Computed values

* Zn2MnI6 (#162): HSE06+BSE binding energy Eb of the lowest-energy direct exciton 0.586 eV, refractive index at λ = 589 nm from the Bethe–Salpeter equation 2.472